Computed values

Within HSE06-D3(BJ) on r2SCAN+rVV10 geometries, one CH4 molecule on free-standing monolayer h-BN with a ten-atom hole (two fused rings) whose 8 rim atoms each carry one H (the relaxed defect's two sides differ, and one is called the upper, in its physisorption well on the upper side) is found to have a calculated band gap at Γ for a periodic sheet of 94 atoms of 5.63 eV.
a single HCl molecule on a pristine freestanding hexagonal SiO₂ bilayer (at its physisorption site) was studied in HSE06-D3(BJ) on r2SCAN+rVV10 geometries, where its calculated band gap at Γ for a periodic sheet of 84 atoms equals 6.83 eV.